gaseous AlMe2(Me-amd), name: (N,N'-dimethylacetamidinato)dimethylaluminium
functional: G0W0@ωB97X-D3(BJ)//ωB97X-D3(BJ)
binding energy of occupied level 1 (counted from the highest, with levels of like energy grouped): 8.3 eV

wurtzite ZnO in P63mc, Ru on Zn's site, charge 0, spin 2, about Cs symmetry, nucleus: O with 3 Zn at 1.95 to 1.98 Å and 1 Ru at 2.08 Å, 2.08 Å from the atom with the most spin, mean of 2 alike
functional: DD-PBE0 on HSE06 geometries
isotropic ¹⁷O hyperfine coupling a: -12.5 MHz
axial ¹⁷O hyperfine coupling b (A∥ = a + 2b): -1.05 MHz
quadrupole coupling eQVzz/h of ¹⁷O: 0.73 MHz
net spin on the atom (in its Voronoi cell): 0.178 electrons

β-N$_4$Si$_3$, complex of silicon on the nitrogen site and a titanium dopant on a silicon site, charge +2, Cs symmetry, local vibrational mode: the 2nd highest of 2, mostly of atoms other than the defect's Si, in a phonon gap
functional: RPBE at r²SCAN's lattice
remark: its lab check passed, but had no case like this; the ground state's spin is unsure; may lie within the host's longitudinal optical band
harmonic wavenumber: 770 cm-1

AlN(0001) with 3/4 ML of F (1 ML = one per top-layer Al atom), C atom (in C2H5Zn; bonded to 3 H and C) of reacted ZnEt2 (split into C2H5Zn (on F) and C2H5 (on Al)), coverage 1.00 × 10¹⁴ cm⁻²
functional: PBEsol ΔSCF on r²SCAN+rVV10 geometries
remark: not checked against measurements; the slab has an unscreened polarization field; other products may be lower
core-level C 1s binding-energy shift (relative to C bonded to 3 H and C in gaseous ZnEt2): -0.86 eV

a free-standing (0001) film of 6 cation layers cut from hexagonal (P-3m1) La2O3, indexed on a 3.9 × 3.9 × 6.1 Å cell, 2×2 cell, bare, doped with 1 Sc for La per 53 Å² cell, dopants in the outermost cation layer
functional: LDA on r²SCAN+rVV10 geometries
remark: the same calculation in r2SCAN+rVV10 missed its lab check; includes a lasting rearrangement of the host
segregation energy from the film's middle (negative if favorable): -0.137 eV per Sc

Al$_7$BN$_8$ in Cm, titanium dopant on a boron site, ordered alloy
functional: DD-RSH-CAM
distance from the Ti atom to its nearest neighbour, N (charge -3): 2.12 Å
displacement of the Ti atom from the lattice site (charge -3): 0.23 Å

O vacancy with extra NH, near the a-HfO$_2$/a-SiO$_2$ interface, 0.3 Å deep in a-HfO$_2$, measured from interface 1
functional: r2SCAN
remark: one site in one model; a metastable level in HSE06; includes a wider rearrangement of the stack; the same calculation in HSE06 missed its lab check
transition level above valence band of amorphous HfO2 (-1/-2): 3.11 eV

the reaction Cu(Me-amd)* → Cu* + Me-amd* on Al-terminated θ-CuAl2(001) precovered with 6.8 CH3 per nm², 1.46 nm² cell, Me-amd: N,N'-dimethylacetamidinate
functional: optB88-vdW//rev-vdW-DF2
remark: the same calculation in rev-vdW-DF2 missed its lab check on clean surfaces' barriers; the saddle has no imaginary mode on a rigid slab; the surface itself rearranges; the layer rearranges into a higher form than its reference, and a lower one may exist; the clean surface was searched harder than the layer
energy of the transition state less that on the clean surface, both relative to the gas: 0.88 eV

AlSc in Pm$\bar{3}$m, random distribution of Sc on the Al sublattice, 6.1 per 100 lattice sites, i.e. 12% of the Al sublattice, ferromagnetic initialization, static lattice, directionally averaged
functional: r²SCAN + Kubo-Greenwood on PBEsol geometries
remark: this functional tends to overestimate metals' moments; relaxed without spin
residual resistivity of one spin channel alone (spin parallel to the starting moments): 300 μΩ cm
residual resistivity of one spin channel alone (spin antiparallel to the starting moments): 220 μΩ cm

NbSi$_2$ in P6$_2$22, free-standing [0001] NW (diameter 1.01 nm), 36 atoms per unit cell, composition Nb$_{12}$Si$_{24}$, T = 300 K, transport along the wire axis
functional: r2SCAN
remark: not checked against measurements; partly reconstructed from the ideal cut; magnetic here, unlike the bulk, perhaps spuriously; functionals differ widely on its moments; its moments gain little, and may vanish with more k-points
ballistic conductance (Fermi level shifted by -0.2 eV): 2.61 G₀
ballistic conductance (Fermi level shifted by -0.1 eV): 2.87 G₀
ballistic conductance (Fermi level shifted by +0.1 eV): 3.73 G₀
ballistic conductance (Fermi level shifted by +0.2 eV): 3.43 G₀

bare TiN(100), surface Ti atom (bonded to 5 N, and to C of the adsorbate; 0.1 Å below the adsorbate-free surface's top heavy atom; one of 4 alike) beside intact adsorbed CoCp(CO)2, coverage 0.86 per nm²
functional: r²SCAN ΔSCF on r²SCAN+rVV10 geometries
remark: its lab check passed, but had no case like this; partly dissociated, with a bond stretched by over 18%; its calibration, in a metal, may not carry over
core-level Ti 2p3/2 binding energy (from the Fermi level, calibrated to one measured line): 454.91 eV

short-circuited capacitor of tetragonal P4mm KNbO$_3$(001) with TiN(001) electrodes, 16 cation planes thick, ending in NbO2 below and KO above, rock-salt TiN strained to fit the film, started as one domain, polarized toward the top interface, polarity named as it started, at the interface that the polarization points away from
functional: r²SCAN+rVV10
remark: not checked against measurements; the electrode is strained by up to 6.0%; the film split into two opposed domains, so its polarization and field are only means
areal density of contacts from the film's Nb to the electrode's Ti: 25.4 per nm²
shortest length of contacts from the film's Nb to the electrode's Ti: 3.02 Å
mean length of contacts from the film's Nb to the electrode's Ti: 3.06 Å

Al(CH$_3$)ClI* → Al(CH$_3$)I* + Cl* on Al/Cu-terminated η2-CuAl(001) (axes b < c < a)
functional: r²SCAN+rVV10//rev-vdW-DF2
remark: this method puts whole depositions too far uphill
reaction energy (each species adsorbed separately): 0.40 eV

bare (001) surface of the monoclinic polymorph of HfO$_2$, ordered monolayer of the thiol C6HF5S (R-SH → RS* + H*, R = pentafluorophenyl, H* on a surface anion), 2-molecule cell, 2.53 molecules/nm²
functional: r²SCAN+rVV10 on rev-vdW-DF2 geometries
remark: not checked against measurements; the surface may rebuild to a lower form; includes a rearrangement of the surface
reaction energy per molecule (from the uncoated surface and the gas, negative if favourable): -2.29 eV

gas-phase reaction CoCp2 + Si(NH2)4 → Co(NH2)Cp + Si(NH2)3(cyclo[CHCHCHCHCH]), second reactant: a molecular model of an amino group; surface modeled: silicon nitride
functional: PBE0-D3(BJ)//ωB97X-D3(BJ)
remark: not checked against measurements; the saddle lies below the separated products; another of the model's groups binds in the highest saddle, which may lie too low
activation enthalpy at 298 K (from separated reactants, quartet path): 106.1 kJ/mol

hydroxylated m-ZrO$_2$($\bar{1}$11) at a bridging OH coverage of 4.5 nm⁻², surface Zr atom (bonded to 6 O; 1.4 Å below the adsorbate-free surface's top heavy atom) beside intact adsorbed EtCOOH, coverage 0.75 × 10¹⁴ cm⁻²
functional: HSE06 ΔSCF on r²SCAN+rVV10 geometries
remark: its lab check passed, but had no case like this; its calibration, in a metal, may not carry over; at best metastable, as a reacted form is lower; a bond of the surface opens; less sure for a transition metal in a compound
core-level Zr 3d5/2 binding energy (from the vacuum level of the adsorbate-free surface, calibrated to one measured line): 186.46 eV

non-crystalline In$_2$O$_3$, In atom (bonded to 5 O; 3.72 Å from the defect) at an O vacancy (charge +2; the missing O was bonded to 3 In; nearest metals In at 2.0 Å, In at 2.1 Å, In at 2.2 Å, In at 3.4 Å and In at 3.6 Å)
functional: r2SCAN
remark: not checked against measurements; a learned potential made the glass; without the cell's charged background, about 0.2 eV higher per unit of positive charge; with the core hole its sign may differ
initial-state In 1s binding-energy shift (relative to its element's mean in the defect-free film): -0.10 eV
initial-state In 1s binding-energy shift (relative to the same atom without the defect): -0.01 eV

non-crystalline Ga$_2$O$_3$, Ga atom (bonded to 5 O; 3.58 Å from the defect) at an O vacancy holding one H (charge +1; as H on metal; the missing O was bonded to 3 Ga; nearest metals Ga at 1.9 Å, Ga at 2.0 Å, Ga at 2.4 Å, Ga at 2.8 Å and Ga at 3.6 Å)
functional: HSE06 on r²SCAN geometries
remark: such values missed their lab check; a learned potential made the glass; the sign means little, as η is near 1
quadrupole coupling C_Q of ⁷¹Ga: -20.4 MHz

bare Rh(111), ordered monolayer of the carboxylic acid C9H18O2 (R-COOH → RCOO* + ½ H2, R = octyl), 4.6 molecules per nm², 2 per cell
functional: BEEF-vdW on rev-vdW-DF2 geometries
remark: this kind of calculation missed its lab check; such changes were mostly too negative
change in work function on coating: -1.44 eV

Si(111) surface with each topmost Si atom bonded to one F atom, etch step Cl2(g) → Cl (on a further Si) + Cl (on a further Si), with the surface's Si-Si and Si-Si parted, and Si-F formed (the first reaction of Cl2 near the Si-Si back bond of (*Si)SiF3; once the site has reacted with 2 F2), supercell cross-section 1.15 nm²
functional: r²SCAN+rVV10
remark: a ligand bridges two atoms, which the equation doesn't show; an adsorbed atom starts beneath the surface
change in the cell's outward dipole (with the products adsorbed, from the surface before the step): 0.18 e Å

cassiterite (O$_2$Sn), cadmium dopant on a tin site, charge -1, spin 1/2, about C2h symmetry, nucleus: Sn with 6 O at 2.06 to 2.07 Å, 4.21 Å from the atom with the most spin, mean of 4 alike
functional: HSE06
remark: the isotropic part lacks core polarization
isotropic ¹¹⁹Sn hyperfine coupling a: 17.5 MHz
axial ¹¹⁹Sn hyperfine coupling b (A∥ = a + 2b): 0.22 MHz

glassy Zn$_2$SiO$_4$, reaction Zn-O + CH3OH → Zn-OCH3 + H-O of one molecule with one Zn-O bond, at one 1.94 Å bond picked for a low transition state, with the attacked Zn bonded to 4 O, and the leaving O to 1 Si and 2 Zn at angles of 91° and 164° to the bond, with the molecule beside it, before it reacts
functional: r²SCAN+rVV10
remark: a learned potential made the glass; other bonds change too
Bader charge of the attacked Zn: 1.39 e
Bader charge of the leaving O: -1.49 e
Bader charge of the molecule's O: -1.20 e
Bader charge of the transferred H: 0.66 e

RuSi in Pm-3m, Co migration by the vacancy mechanism, on Ru's site, paired with a vacancy of Ru
functional: PBEsol on r²SCAN geometries
remark: the same calculation in r2SCAN missed its lab check; an upper bound
activation energy of diffusion at a fixed vacancy concentration: 3.59 eV

gaseous N-methylmethanimine (MeNCH2), C atom (bonded to 3 H and N), isolated molecular species
functional: CCSD(T) with a fixed core hole on r²SCAN+rVV10 geometries
core-level C 1s binding-energy shift (relative to C bonded to 4 H in gaseous CH4): 0.77 eV

an extra Ru atom in hydrogenated amorphous silicon carbonitride (SiCN:H) with 21% H, charge +3, Fermi level at mid-gap, mean over cells' lowest sites
functional: r²SCAN+rVV10 on r²SCAN geometries
remark: not checked against measurements; the glass is a bond-switching model; charge or spin leaves the guest in some cells; the guest binds to a flaw of the glass in some cells; the glass settled further in some cells
solution energy (against bulk Ru): 5.68 eV
solution energy (against a free Ru atom): -0.99 eV

GaN, complex of an iron dopant on a gallium site and a scandium dopant on a gallium site, charge 0, spin 5/2, about C1 symmetry, nucleus: N with 3 Ga at 1.94 to 1.95 Å and 1 Fe at 1.97 Å, 1.97 Å from the atom with the most spin, mean of 2 alike
functional: HSE06
isotropic ¹⁴N hyperfine coupling a: 4.89 MHz
axial ¹⁴N hyperfine coupling b (A∥ = a + 2b): 0.94 MHz
quadrupole coupling eQVzz/h of ¹⁴N: -0.76 MHz
field-gradient asymmetry η: 0.08
net spin on the atom (in its Voronoi cell): 0.159 electrons
net s spin on the atom (in its PAW sphere): 0.009 electrons

hydroxylated α-Al2O3(0001), with 15.3 bridging OH per nm², band of the antisymmetric Mo-F stretch of F bonded to Mo (mixed with the bend of OH bonded to two Al; the higher in wavenumber of 2 such; 2 modes per cell) at the reacting site after the step O-H* + MoF6 → O-MoF5* + HF, 1.4 nm² cell
functional: rev-vdW-DF2
remark: not checked against measurements; the product may have lower forms; less sure, as it couples to atoms that were held
infrared intensity (per cell, field normal to the surface): 32 km/mol

cleavage of the Si-C bond in SiF$_3$-CF$_3$ by aqueous HF, a cluster model for as-deposited and plasma-treated low-k dielectrics, explicit solvation by 3 further H2O, 1 mol dm⁻³ etchant, by an associative mechanism
functional: B3LYP-D4/C-PCM
remark: this method missed its lab check
Gibbs energy rise at 25 °C (between the two points that set ωB97M-V's barrier): 126.5 kJ/mol

2H-MoSe$_2$, gold dopant on a molybdenum site
functional: DD-RSH-CAM
emission width at 300 K (electron capture at charge 0): 0.22 eV

gas-phase dissociative ionization e⁻ + RhCp(NH3) → Rh(NH3) + Cp⁺ + 2 e⁻
functional: CCSD(T)//ωB97X-D3(BJ)
remark: not checked against measurements; spin-contaminated
thermochemical threshold energy at 0 K: 12.03 eV

reaction TaH3Cp2* → TaH3(Cp)* + (Cp)* on N-terminated ε-TaN(10-11)
functional: optB88-vdW//rev-vdW-DF2
remark: the same calculation in rev-vdW-DF2 missed its lab check; it probably has a faster way to split
energy of the transition state relative to the gas-phase reactant: -3.07 eV

reaction Ru(Me-amd)2(CO)2* → Ru(Me-amd)2(CO)* + CO* on Al-terminated RuAl(100) precovered with 4.3 C2H5 per nm², 1.61 nm² cell, Me-amd: N,N'-dimethylacetamidinate
functional: RPBE//rev-vdW-DF2
remark: the reactant is unbound in this method, so this means little
activation barrier from the adsorbed reactant: 4.66 eV